{"compound": "monoclinic ordered Hf0.5Zr0.5S2", "space_group": "P2/m, no. 10", "system": "ultrathin sheet, 2 layers thick", "method": "PBE+D3(BJ)", "energy of cleavage [J m-2]": 0.42}